First-principles data

We ran GGA-PBE on Mn₄O₆PbSr [Cmmm, no. 65] and found that its average volume per atom is 14.9 A^3/atom.